First-principles data

Within HSE06 hybrid DFT, the complex formed by a vacant oxygen site and an yttrium-for-aluminum substitution in α-aluminum oxide (No. 167) (charge -1, spin 1/2, about C1 symmetry, nucleus: Al with 5 O at 1.87 to 2.05 Å, 3.03 Å from the atom with the most spin) (remark: the isotropic part lacks core polarization) is found to have a principal ²⁷Al hyperfine value (smallest in size) of -83.1 MHz, a principal ²⁷Al hyperfine value (middle in size) of -86.2 MHz and a principal ²⁷Al hyperfine value (largest in size) of -94.9 MHz.
Re on Al's site in wurtzite AlN (P63mc) (charge -1, spin 5/2, about C3v symmetry, nucleus: Al with 4 N at 1.85 to 1.90 Å, 3.02 Å from the atom with the most spin, mean of 9 alike) was studied in HSE06 hybrid DFT (remark: the isotropic part lacks core polarization), where its principal ²⁷Al hyperfine value (smallest in size) equals 2.28 MHz, its principal ²⁷Al hyperfine value (middle in size) equals 3.16 MHz and its principal ²⁷Al hyperfine value (largest in size) equals 3.95 MHz.